Within HISS, interstitial gallium in InGaZnO4 (space group P2/m) (with its cations ordered, net spin 1 μB at charge +2 and 0 μB at charge +1, in a metastable form at charge +1) (remark: one charge is never the lowest (negative U); the same atoms are lower as another defect; such barriers missed their lab check, and real ones can be far lower) is found to have a classical barrier for electron capture at charge state +2 (configuration-coordinate diagram) of 0.01 eV, a Marcus barrier for electron capture in charge state +2 of 0.02 eV, a classical activation energy for hole capture at charge +1, from the CC diagram of 1.14 eV and a non-radiative hole-capture barrier by Marcus theory, starting from charge state +1 of 1.42 eV.
Within LAK on r2SCAN geometries, a Ga atom (bonded to 6 O at 1.90 to 2.24 Å) in Ga2O3 with an amorphous structure (defect-free, quenched sample 2) (remark: such values missed their lab check; a learned potential made the glass) is found to have a nuclear quadrupole coupling constant C_Q of ⁷¹Ga of -13.8 MHz.
Within ωB97M-V//ωB97X-D3(BJ), dissociative electron attachment to gas-phase AlCl yielding Cl⁻ and Al (remark: not checked against measurements) is found to have a 0 K thermochemical limit for the reaction of 1.72 eV.
The reaction N-H* + SiH3(NSi2H6) → N-SiH3* + disilazane (first ligand exchange) on β-Si3N4(0001) with 6.0 surface NH2 and 6.0 surface NH species per square nanometre (1.50 nm² cell) was studied in RPBE//r2SCAN+rVV10 (remark: r2SCAN+rVV10 missed its lab check on barriers; a higher saddle may lie on the way; a lower path may exist), where its activation barrier from the adsorbed state equals 1.18 eV, its saddle-point energy relative to the separated reactants equals 1.56 eV, its backward barrier from the adsorbed products equals 1.14 eV and its ΔE‡_overall, largest rise from any state to a subsequent one, desorption step included equals 1.56 eV.
adsorbed SiH4 on a bare monoclinic WO3 (001) surface (coverage 0.92 per nm², intact) was studied in rev-vdW-DF2//r2SCAN+rVV10 (remark: not checked against measurements; at best metastable, as a reacted form is lower in r2SCAN+rVV10), where its E_ads (negative for stable adsorption) equals -0.40 eV.
Within r2SCAN-D4//PBE0-D3(BJ), the gas-phase reaction TaF4Br → TaF3Br + F is found to have a DH_298 (bond dissociation enthalpy) of 575.4 kJ mol⁻¹.
the reaction Ir(C2H4)2(acac)* + H* → Ir(C2H4)2* + Hacac* on Ir(111) (Hacac: acetylacetone (enol), acac: acetylacetonate) was studied in RPBE//rev-vdW-DF2 (remark: this method puts whole depositions too far uphill), where its reaction energy with each species adsorbed separately equals -0.61 eV.
The reaction F* + HfCl4 → Cl* + HfFCl3 on amorphous Al2O3 with 7.2 F per nm² (1.11 nm² cell) was studied in ωB97M-V//r2SCAN+rVV10 (remark: not checked against measurements; one patch of a glass that a learned potential made; other bonds change too; the slab has a lower form), where its reaction energy before product desorption, relative to the separated reactants equals -1.70 eV, its ΔE, separated reactants → separated products equals -0.03 eV and its desorption energy of the gaseous by-product equals 1.67 eV.
The vacancy–vacancy complex (v_O–v_Si) in alpha-quartz SiO2 (charge -1, spin 1/2, about C1 symmetry, nucleus: Si with 4 O at 1.60 to 1.62 Å, 6.52 Å from the atom with the most spin) was studied in DD-PBE0 on HSE06 geometries, where its atomic spin population (Voronoi partitioning) equals 0.001 electrons.
the reaction NH3* → NH2* + H* on Ru(0001) precovered with 2.9 tmm per nm² (1.02 nm² cell, tmm: trimethylenemethane) was studied in optB88-vdW//rev-vdW-DF2 (remark: not checked against measurements), where its reaction energy with each species adsorbed separately equals -0.35 eV.
Within rev-vdW-DF2, an ordered monolayer of the thiol C12H10S (R-SH → RS* + ½ H2, R = biphenyl-4-yl) on bare W(110) (4.72 molecules per nm², 2 per cell) (remark: not checked against measurements) is found to have an energy of reaction per attached molecule starting from the unfunctionalised substrate and the gas (negative if downhill) of -3.11 eV, a ΔE_rxn per unit area (vs uncoated surface + gas, negative if exothermic) of -14.6 eV/nm² and a work function Φ of the uncoated substrate of 5.07 eV.
Within transition-state theory on HSE06-D3(BJ)//r2SCAN+rVV10, the reaction [C4H9S]* + MoCl5 → Cl* + [C4H9S]MoCl4 at a full inhibitor layer of butanethiol (bound by BuSH + OH* → C4H9S* + H2O; 3.3 per nm²) on non-crystalline HfO2 with 6.7 surface OH groups per square nanometer (1.19 nm² cell, gas at 10 Pa) (remark: not checked against measurements; in the adsorbed product the ligand only bridges to the surface; one patch of a glass that a learned potential made; the separated products may be too high; with estimated vibrations) is found to have a common logarithm of k_des in s⁻¹ for the volatile product at 400 °C of 13.0.
The reaction BuSH → SBu* + H* (by S-H scission; BuSH = butanethiol) on Rh (111), bare (0.99 nm² cell, gas at 10 Pa) was studied in transition-state theory on r2SCAN+rVV10 (remark: this method missed its lab check on sticking probabilities; r2SCAN+rVV10's magnetism here may be an artefact), where its log10 of the net turnover frequency in s⁻¹ at 150 °C, neglecting competing reactions equals 4.4, its log10 of the net turnover frequency in s⁻¹ at 250 °C, neglecting competing reactions equals 4.4, its log10 of the net turnover frequency in s⁻¹ at 350 °C, neglecting competing reactions equals 4.3 and its log10 of the net turnover frequency in s⁻¹ at 450 °C, neglecting competing reactions equals 4.3.
an antipolar Pbca ZrO2 (100) slab in vacuum (6 cation layers) (indexed on a 10.1 × 5.3 × 5.1 Å cell, with 2 H2O taken up on each face per 27 Å² cell) was studied in one-shot HSE06 on r2SCAN+rVV10 orbitals and geometries (remark: not checked against measurements; sensitive to the arrangement of H; the k-mesh can miss a band edge), where its bulk-referenced electron affinity (average of the two surfaces) equals 2.50 eV.
the dissociative attachment of a free electron to CoOCl (gas phase, products CoO⁻ and Cl) was studied in r2SCAN-D4//ωB97X-D3(BJ) (remark: not checked against measurements; a ground state's spin is unsure), where its 0 K thermochemical limit for the reaction equals 2.67 eV.
the aqueous conversion of [Ge(OH)2(H2O)] (trigonal pyramidal, singlet) to [Ge(OH)2] (bent, singlet) (balanced by liquid water) was studied in PBE0-D3(BJ)/SMD//B3LYP-D4 with no outer waters (remark: not checked against measurements), where its standard Gibbs energy change at 25 °C equals 3.6 kJ mol⁻¹.